Computed values

Cu4GeS4 (P21/c) / DFT-r2SCAN / mean Bader atomic volume of copper: 13.3 Å³ / mean Bader atomic volume of germanium: 13.8 Å³ / mean Bader atomic volume of sulfur: 22.3 Å³
lead cadmium telluride PbCd4Te5 (Imm2) / r²SCAN+rVV10 / average QTAIM charge of Pb: 0.74 e / average QTAIM charge of Cd: 0.61 e / average QTAIM charge of Te: -0.64 e